Simulation summary

crystal & space group & case & theory & remark & maximum zone-center phonon frequency (no LO-TO splitting) [cm⁻¹] \\
\hline
tetragonal CaYIr$_2$ & P4/mmm & - & PBEsol & without LO-TO splitting & 261 \\
orthorhombic Al$_3$NPAs & Imm2 & at 10 GPa & r2SCAN & without LO-TO splitting & 586 \\